wurtzite BeO (space group P63mc), P on Be's site, charge +1; PBEsol (remark: from a small supercell, whose images affect the defect strongly; rough, as an atom is too loosely held to be harmonic); on-site force constant of P along the softest direction: 19.1 eV/Å²; on-site force constant of P along the intermediate principal axis: 24.1 eV/Å²; maximum principal value of the onsite force-constant tensor Φ_ii of the phosphorus atom: 28.5 eV/Å²